According to GGA-PBEsol, a cobalt atom occupying an iridium lattice site in BaIrNiCu intermetallic in R3m, #160 (1 in 8) has a ΔE_sub of 0.8 eV.
According to HSE, an oxygen atom occupying a nitrogen lattice site (next to 3 Hf and 3 Sc) in scandium hafnium tantalum nitride (Sc4Hf3TaN8) in R-3m, #166 (1 in 16) has a ΔE_sub of -1.4 eV.
At the r²SCAN level, Fe substituting for B (6-fold site) in alpha-B in R-3m (1 in 48) (remark: doubtful: the cell isn't fully relaxed) shows a ΔE_sub of 3.8 eV.
According to HSE, a phosphorus atom occupying a sulfur lattice site (site 6 of 7) in ordered W0.75Mo0.25S1.75Se0.25 in Pm, #6 (1 in 28) (remark: doubtful: it includes the strain energy of another functional's geometry) has a ΔE_sub of 2.0 eV.
At the GGA-PBEsol level, C substituting for N in Hf2InN in R-3m (1 in 7) shows a ΔE_sub of 1.2 eV.
At the DFT-LDA level, a zirconium atom occupying an yttrium lattice site (site 1 of 2) in yttrium scandium nitride (Y3Sc4N7) in R-3m, #166 (1 in 9) (remark: doubtful: it includes the strain energy of another functional's geometry) shows a ΔE_sub of -1.1 eV.
According to GGA-PBEsol, a lanthanum atom occupying a plutonium lattice site in plutonium chloride (PuCl3) in P63/m, #176 (1 in 6) has a ΔE_sub of -1.6 eV.
At the r²SCAN+rVV10 level, a gallium atom occupying a zinc lattice site (12-fold site) in zirconium zinc nitride (Zr3Zn3N) in Fd-3m, #227 (1 in 12) shows a ΔE_sub of -0.5 eV.
At the optB88-vdW level, a tungsten atom occupying a tantalum lattice site in A15 Ta3Au (1 in 24) (remark: doubtful: it includes the strain energy of another functional's geometry) shows a ΔE_sub of 0.5 eV.
According to optPBE-vdW, Au substituting for Ag (site 2 of 5) in SrLaAg10 in Pmmm (1 in 20) (remark: doubtful: it includes the strain energy of another functional's geometry) has a ΔE_sub of -0.4 eV.
At the GGA-PBEsol level, a titanium atom occupying a gallium lattice site (site 1 of 2) in hexagonal Ga2S3 (1 in 12) shows a ΔE_sub of -0.8 eV.
At the MACE-MPA-0 (machine-learned potential) level, Ti substituting for Nb in LaNb2Fe9 in C2/m (1 in 6) shows a ΔE_sub of -0.4 eV.